First-principles data

Crystal; Case; Functional; Remark; Result
HI on α-quartz SiO2(0001) with 9.7 geminal silanols per nm²; coverage 0.70 × 10¹⁴ cm⁻², molecular state; r2SCAN+rVV10; this method missed its lab check; E_ad (negative values indicate attraction to the surface) -0.25 eV
4H-carborundum; interstitial H atom paired with a Mg-on-Si substitution, 4H, defect at Si(k), charge state 0 with S = 1/2, symmetry close to C1; DD-PBE0 on HSE06 geometries; -; "net unpaired spin on all carbon atoms combined 0.91 electrons; net unpaired spin on all hydrogen atoms combined 0.00 electrons; net unpaired spin on all magnesium atoms combined 0.05 electrons; net unpaired spin on all silicon atoms combined 0.04 electrons"
bare Ru(0001); "reaction Ru(EtCp)2 → C14H17Ru* + H* (by C-H scission; Ru(EtCp)2 = bis(ethylcyclopentadienyl)ruthenium) at a full inhibitor layer of butanethiol (bound by BuSH → C4H9S* + ½ H2; 5.7 per nm²), less one molecule per cell,, 1.57 nm² cell, gas at 10 Pa"; transition-state theory on optB88-vdW//r2SCAN+rVV10; "not checked against measurements; an unconfirmed saddle; assumes that the H is carried off; with estimated vibrations"; "log₁₀ of the net reaction rate per surface site (s⁻¹) at 150 °C, side reactions ignored -2.0; log₁₀ of the net reaction rate per surface site (s⁻¹) at 250 °C, side reactions ignored -1.9; log₁₀ of the net reaction rate per surface site (s⁻¹) at 350 °C, side reactions ignored -1.8"
solid Cu(acac)2; molecular crystal, space group P21/c, 2 formula units per primitive cell; rev-vdW-DF2; "this method missed its lab check on differences between like compounds; probably too high, as the crystal has no thermal expansion or disorder; a very soft mode may overstate the entropy and pressure"; sublimation entropy ΔS_sub at 298 K and 1 bar 239 J/(mol K)
polar o-Hf0.5Zr0.5O2 co-doped with cation-site Sc (6.25%) and anion-site F (3.12%); σ = 0, single SQS configuration, Hf15Zr15Sc2O62F2; DFT (LDA); not checked against measurements; one third of the trace of the optical dielectric tensor 5.24
hydroxylated hexagonal La2O3(0001), with 10.0 OH per nm²; (dimethylamino)trimethylsilane adsorbed, 1.20 nm² cell, gas at 10 Pa; transition-state theory on rev-vdW-DF2//r2SCAN+rVV10; "not checked against measurements; the slab has a lower form; the surface has many forms, and lower ones may exist"; log10 θ_eq of the intact molecule at 250 °C, neglecting reactions -8.3
clean AlN(000-1) 2x2, Al adatom model; "reaction Ga(C2H5)3(g) → Ga(C2H5)2* + C2H5* (dissociative adsorption; Ga(C2H5)2 goes to the N rest atom and C2H5 to the Al adatom) at an adatom and the nearest rest atom (bare Al and bare N), 1.00 nm² surface cell"; r2SCAN+rVV10; not checked against measurements; "binding energy before reaction (negative if bound) -3.02 eV; reaction energy relative to the separated reactants -3.93 eV"
Cl-covered Ag(111) (0.9 Cl atoms per nm² on the terrace); etch step *AgCl + *Cl → AgCl2(g) (the Ag is an adatom, and takes Cl from the terrace), 1.15 nm² surface cell; rev-vdW-DF2//r2SCAN+rVV10; "not checked against measurements; its electronic state is in doubt; the open-shell product is less sure"; "reaction energy with the separated products as the final state 3.06 eV; energy to desorb the gaseous product 3.04 eV; product desorption energy from the most stable adsorption geometry found 3.24 eV"
amorphous HfO2 on amorphous SiO2; "O vacancy (charge 0; 0.3 Å into the amorphous HfO2 from the interface; nearest its centre are Si at 1.4 Å, Hf at 2.0 Å and O at 2.5 Å) in a stack"; PBEsol on HSE06 geometries; "atoms' shifts narrowly missed their lab check; one small model of the interface"; "initial-state Si 2p binding energy shift due to the defect, for a single atom 1.4 Å from the defect centre -0.75 eV; initial-state Hf 4f binding energy shift due to the defect, for a single atom 2.0 Å from the defect centre 0.07 eV; defect-induced initial-state O 1s binding-energy shift for one atom 2.5 Å from the defect center (3rd highest value among 3 site types at that distance) -0.42 eV; defect-induced O 1s core-level binding energy shift (initial-state approximation, single atom at 2.5 Å from the defect centre, 2nd highest in value of 3 groups there) -0.29 eV; initial-state ΔBE(O 1s) due to the defect (single atom, highest ΔBE of 3 site types 2.5 Å from defect center) 0.10 eV; initial-state O 1s binding energy shift due to the defect, for a single atom 2.7 Å from the defect centre -0.46 eV"
gas-phase ion-pair formation e⁻ + NEtMe2 → CH2NMe2⁺ + CH3⁻ + e⁻; parent molecule: ethyldimethylamine; CCSD(T)//ωB97X-D3(BJ); not checked against measurements; thermodynamic threshold energy at 0 K 8.83 eV
the reaction Ru(acac)2(CO)2* → Ru(CH3C(O)CC(CH3)O)(acac)(CO)2* + H* on Al-terminated RuAl(100); acac: acetylacetonate; r2SCAN+rVV10//rev-vdW-DF2; the same calculation in rev-vdW-DF2 missed its lab check; "activation barrier relative to the adsorbed reactant 0.81 eV; transition-state energy relative to the gas-phase reactant -3.08 eV"
free pair of neutral boron and yttrium atoms; pair potential normalized to the Coulomb repulsion of the bare nuclei, lowest electronic state obtained; scalar-relativistic r2SCAN; not checked against measurements; "ratio of the interatomic potential to the unscreened nuclear Coulomb repulsion at 0.4 Å 0.119; ratio of the interatomic potential to the unscreened nuclear Coulomb repulsion at 0.45 Å 0.0974; ratio of the interatomic potential to the unscreened nuclear Coulomb repulsion at 0.5 Å 0.0804; ratio of the interatomic potential to the unscreened nuclear Coulomb repulsion at 0.6 Å 0.0565; ratio of the interatomic potential to the unscreened nuclear Coulomb repulsion at 0.7 Å 0.0406; ratio of the interatomic potential to the unscreened nuclear Coulomb repulsion at 0.8 Å 0.0288"